At the DFT (r2SCAN) level, Ti substituting for Fe in LiLa2FeO6 [R-3] (1 in 4) (remark: not the ground state; doubtful: the moment doesn't fit the electron count, so bands are partly filled on this k-mesh) shows a net spin moment of the cell of 8.593 μB and a largest spin moment on one atom of 2.469 μB.

According to DFT (PBEsol), a (11-20) slab of trigonal CsCdTlCl6 [P312] (6.8 Å thin film) has a surface energy of 0.11 J/m2.